compound  space group  case  functional  remark  result
a-SiO2 surface at a coverage of 4.1 OH/nm²  -  band of the rock of CH3 bonded to Si (mixed with the motion of the slab's own bonds; the 3rd highest in wavenumber of 3 such; one mode per cell) at the reacting site after the step O-H* + SiMe3Cl → O-SiMe3* + HCl, 1.5 nm² cell  r²SCAN+rVV10  such values missed their lab check in r2SCAN+rVV10; one small patch, and a learned potential made the glass; the product may have lower forms; less sure, as it couples to atoms that were held  harmonic wavenumber 658 cm-1; harmonic wavenumber with D in place of H 496 cm-1
diamond cubic silicon  Fd-3m  S_Si–Pt_Si center, charge -2, C1 symmetry, local vibrational mode: the highest of 2, an asymmetric Si-S-Si stretch  r2SCAN meta-GGA  -  harmonic wavenumber 592 cm-1; harmonic wavenumber (64-site cell, one k-point) 590 cm-1; harmonic wavenumber (³⁴S in place of ³²S at the defect's S) 584 cm-1